DFT results

Within DFT (PBEsol), neutral Co_Cu in CoCu2Al4 intermetallic (R-3m) (28-atom supercell, referenced to the pure elements) is found to have a formation energy of -0.3 eV. Within SevenNet-l3i5 (machine-learned potential), O substituting for P (site 5 of 5) in Ga5Al3P5As3 (Pm) (1 in 10) is found to have a substitution energy of -1.4 eV.